We ran r²SCAN on r²SCAN+rVV10 geometries on a surface Ga atom (bonded to 3 N, and to Cl of the adsorbate; 0.2 Å below the adsorbate-free surface's top heavy atom) beside reacted SiMe3Cl (split into C2H6ClSi (on Ga and N) and CH3 (on Ga)) on pristine GaN(10-10) (adsorbed at an areal density of 1.01/nm²) (remark: other products may be lower) and found that its ground-state QTAIM charge of Ga is 1.57 e and its Bader charge on Ga in the core-hole state, including the charge of the hole is 1.88 e.

We ran r²SCAN-D4//ωB97X-D3(BJ) on the gas-phase ion-pair formation e⁻ + InF3(NHMe2) → InF2(NHMe2)⁺ + F⁻ + e⁻ (remark: not checked against measurements) and found that its E_th (thermochemical, 0 K) is 8.77 eV.